DFT results

With B3LYP-D4/C-PCM, we obtain for intermediate 1 in the scission of the Ti-O bond of TiO₂ (cluster model Ti(OH)₃-OTi(OH)₃) by H₂SO₄ in an aqueous medium (3 further explicit waters, etchant at 1 mol/L, its parts already together, a path on which the metal first binds the new group; at this point: with the bond whole and a new group other than water on the metal) a Ti-O distance (bond to the leaving group) of 1.911 Å.